Calculated properties

formula & space group & functional & result & expt. \\
\hline
AgPt$_{3}$ & I4/mmm, #139 & PBEsol & phonon contribution to the basal-plane electrical resistivity at 300 K 15.62 μΩ·cm; ρ$_{ph}$(300 K) along c 23.36 μΩ·cm; electron-phonon coupling constant λ 0.439; average distance an electron travels between collisions at 300 K 6.430 nm & - \\
Pt$_{3}$Mg$_{5}$ & Cmmm, #65 & PET-OMat-S (machine-learned potential) & B$_{0}$ 91 GPa & - \\
AuPt & P4/nmm, #129 & HISS & density of states within about 0.2 eV of the Fermi energy 0.440 states/eV per atom; average band velocity magnitude at E$_{F}$ 8.100 10⁵ m/s & - \\
AlGaInSb$_{3}$ & Cc, #9 & r2SCAN & a 7.694 Å; b-axis lattice constant 13.34 Å; lattice parameter c 7.693 Å; crystal density 5.147 g/cm3; average nearest-neighbor distance 2.687 Å; angle β between the conventional lattice vectors a and c 109.5 deg & - \\
Ta2Sn2S7Se & P3m1 & LDA (VWN) & density of states within about 0.4 eV of the Fermi energy 0.321 states/eV per atom & - \\
Mo3Co3Al2 & R32 & EAM (force field) & stiffness matrix element C44 58.88 GPa; ν$_{H}$ 0.339; v$_{L}$ (polycrystal) 5.326 km s⁻¹; polycrystalline transverse sound velocity 2.627 km s⁻¹; Debye temperature Θ$_{D}$ from the average sound velocity 357.6 K & - \\
Hf$_{3}$N$_{4}$ & R-3m, #166 & DD-r2SCANH & theoretical smallest direct gap 2.541 eV & Hf3N4 (cubic Th3P4 type, I-43d): band gap 1.8 eV (nearly direct; spectroscopy combined with theory, soft X-ray spectroscopy) \\
NiAuLaCa & Amm2, #38 & HSE06 & density of states within about 0.2 eV of the Fermi energy 0.570 states/eV per atom; average band velocity magnitude at E$_{F}$ 4.526 10⁵ m/s & - \\